DFT results

ordered CdSnAs0.5P1.5 (C2), n-type carriers / HSE06 + SOC / Seebeck coefficient at 600 K (doping 1e+18 per cm³): -263 μV/K / Seebeck coefficient at 600 K (doping 1e+19 per cm³): -106 μV/K
Li4Pt3Si (R32), n-type carriers / r2SCAN + SOC (remark: The undoped crystal's own electrons and holes change the coefficient by 10 μV/K or more up to 10²¹ per cm³ at 300 K, up to 10²¹ at 600 K and up to 10²¹ at 900 K, and the second set's often at heavier doping and lower temperature too. Those values, of which some even have their sign reversed, hang on the overlap, and on giving electrons and holes the same relaxation time. HSE06 gives these bands no gap) / Seebeck coefficient at 600 K (doping 1e+18 per cm³): 2 μV/K / Seebeck coefficient at 600 K (doping 1e+19 per cm³): 2 μV/K / Seebeck coefficient at 600 K (doping 1e+20 per cm³): 2 μV/K / Seebeck coefficient at 600 K (doping 1e+21 per cm³): 0 μV/K
HfIr3B4 (P6_3/m), hole transport / HSE06 + SOC / Seebeck coefficient at 600 K (doping 1e+18 per cm³): 6 μV/K / Seebeck coefficient at 600 K (doping 1e+19 per cm³): 6 μV/K / Seebeck coefficient at 600 K (doping 1e+20 per cm³): 6 μV/K / Seebeck coefficient at 600 K (doping 1e+21 per cm³): -1 μV/K
Ag3SbSe4 (I-42m), holes / r2SCAN + SOC (remark: The undoped crystal's own electrons and holes change the coefficient by 10 μV/K or more up to 10¹⁹ per cm³ at 300 K, up to 10²⁰ at 600 K and up to 10²⁰ at 900 K, and the second set's often at heavier doping and lower temperature too. Those values, of which some even have their sign reversed, hang on the gap, and on giving electrons and holes the same relaxation time. r2SCAN can close a real gap. HSE06 gives these bands a gap of 0.45 eV) / Seebeck coefficient at 600 K (doping 1e+18 per cm³): -41 μV/K / Seebeck coefficient at 600 K (doping 1e+19 per cm³): 36 μV/K / Seebeck coefficient at 600 K (doping 1e+20 per cm³): 242 μV/K / Seebeck coefficient at 600 K (doping 1e+21 per cm³): 126 μV/K